Computed values

Q: What does HSE06@PBE give for a sheet of MgI2 (+1.6% uniaxial strain in its plane, at right angles to a shortest lattice vector)?
A: The calculated bandgap energy is 4.55 eV.

Task: estimate the DFT-PBEsol result for In<sub>3</sub>AlP<sub>3</sub>As in P3m1 (uniaxially strained by +0.75% along [0001]).
Answer: calculated bandgap energy 0.50 eV

Q: What does DFT-HSE06 give for the yttrium scandium indium nitride YSc<sub>2</sub>In<sub>2</sub>N<sub>5</sub> in Imm2?
A: The calculated bandgap energy is 2.32 eV.

Task: estimate the PBE0@PBE result for the sodium arsenide NaAs in P2<sub>1</sub>2<sub>1</sub>2<sub>1</sub> (at 3 gigapascals) (remark: doubtful: the cell may not be fully relaxed).
Answer: calculated bandgap energy 1.80 eV

Task: estimate the optB88-vdW result for the tantalum niobium telluride TaNbTe<sub>4</sub> in P-6m2 (biaxially strained by -1% in the (0001) plane).
Answer: calculated bandgap energy 0.00 eV

Q: What does DFT (LDA) give for SnSe<sub>2</sub>O<sub>6</sub> in Pa-3?
A: The calculated bandgap energy is 2.87 eV.

Task: estimate the DFT (LDA) result for Ga2In3P3As2 in Imm2.
Answer: calculated bandgap energy 0.00 eV

Q: What does DFT-r2SCAN give for the barium strontium zirconium oxide BaSrZr<sub>2</sub>O<sub>6</sub> in R3m?
A: The calculated bandgap energy is 3.78 eV.

When TiO2 (TiO2(B)) is measured, the band gap is 3.0 eV (n-type).
Q: What does DFT (LDA) give for TiO2 in P42/nmc?
A: The calculated bandgap energy is 2.44 eV.

In the lab, unstrained MgSiN2 (Pna21) shows a band gap of 5.6 eV (X-ray emission and absorption).
Task: estimate the GW (G₀W₀@PBE) result for magnesium silicon nitride (MgSiN<sub>2</sub>) in P3m1 (biaxially strained by +1.5% in the (0001) plane).
Answer: calculated bandgap energy 2.56 eV

Q: What does GW (G₀W₀@PBE) give for the magnesium zinc selenide MgZnSe<sub>2</sub> in P-4m2?
A: The calculated bandgap energy is 2.68 eV.

Task: estimate the GW (G₀W₀@PBE) result for the scandium aluminum nitride ScAlN<sub>2</sub> in P-6m2.
Answer: calculated bandgap energy 2.69 eV